Calculated properties

HISS run on Si₄O₅N₂ layer on Si(001), Si dangling bond (backed by three Si, a centre of the Pb family) near the interface, 0.9 Å into the Si from interface 1, total charge +1, reaction: Si-H → bare Si + H in a nearby bond (remark: one path at one site in one model; the same calculation in HSE06 missed its lab check) finished: energy of the transition state relative to the neutral passivated site alone and a hole at the valence edge of Si = 2.07 eV
DFT-HSE06 run on Si2=N• dangling bond near the Si₃N₄/Si(001) interface, 0.1 Å into the Si from interface 2, total charge +1, reaction: N-H → bare N + H in a nearby bond (remark: one path at one site in one model; not checked against measurements) finished: energy of the transition state relative to the neutral passivated site alone and a hole at the valence edge of Si = 2.88 eV
DFT-r2SCAN run on Si dangling bond back-bonded to two Si and one O near the Al₂O₃/Si(001) interface, 0.6 Å into the Si from interface 2, the lower (001) face of Si against Al2O3, total charge +1, reaction: Si-H → bare Si + H in a nearby bond (remark: one path at one site in one model; the same calculation in HSE06 missed its lab check) finished: energy of the transition state relative to the neutral passivated site alone and a hole at the valence edge of Si = 2.43 eV, energy of the final state relative to the neutral passivated site alone and a hole at the valence edge of Si = 1.87 eV
DFT-HSE06 run on Si dangling bond back-bonded to two Si and one O near the HfO₂/Si(001) interface, 0.6 Å into the Si from interface 2, the lower (001) face of Si against HfO2, total charge +1, reaction: Si-H → bare Si + H in a nearby bond (remark: one path at one site in one model; this method missed its lab check) finished: energy of the transition state relative to the neutral passivated site alone and a hole at the valence edge of Si = 2.25 eV, energy of the final state relative to the neutral passivated site alone and a hole at the valence edge of Si = 1.67 eV
HISS run on Si dangling bond back-bonded to two Si and one O near the SiO₂/Si(001) interface, 1.2 Å into the Si from interface 1, total charge +1, reaction: Si-H → bare Si + H in a nearby bond (remark: one path at one site in one model; the same calculation in HSE06 missed its lab check) finished: energy of the transition state relative to the neutral passivated site alone and a hole at the valence edge of Si = 2.54 eV, energy of the final state relative to the neutral passivated site alone and a hole at the valence edge of Si = 1.95 eV
HISS run on Si₂N₂O layer on Si(001), Si dangling bond (backed by three Si, a centre of the Pb family) near the interface, 0.8 Å into the Si from interface 1, total charge +1, reaction: Si-H → bare Si + H in a nearby bond (remark: one path at one site in one model; the same calculation in HSE06 missed its lab check) finished: energy of the transition state relative to the neutral passivated site alone and a hole at the valence edge of Si = 2.19 eV, energy of the final state relative to the neutral passivated site alone and a hole at the valence edge of Si = 1.21 eV
HISS run on a Si dangling bond (backed by two Si and one O) near the interface of HfO2/SiO2 on Si(001), 0.5 Å into the Si from interface 4, the lower (001) face of Si against SiO2, total charge +1, reaction: Si-H → bare Si + H in a nearby bond (remark: one path at one site in one model; the same calculation in HSE06 missed its lab check) finished: energy of the transition state relative to the neutral passivated site alone and a hole at the valence edge of Si = 2.55 eV, energy of the final state relative to the neutral passivated site alone and a hole at the valence edge of Si = 1.51 eV